DFT results

When a random substitutional alloy of Ba0.9Sr0.1MoO4 [I41/a] is calculated with HSE06, the energy of the lowest conduction band near the k-point (0.38, 0.36, 1) above the valence-band top is 5.67 eV.
When a random substitutional alloy of Ti0.925Ce0.075O2 [Pbca] is calculated with HSE06, the energy of the lowest conduction band near the k-point (0.32, 0.04, 0) above the valence-band top is 4.06 eV, the energy of the lowest conduction band near the k-point (0.47, 0.05, 0) above the valence-band top is 4.08 eV and the energy of the lowest conduction band near the k-point (0.44, 0.46, 0) above the valence-band top is 4.08 eV.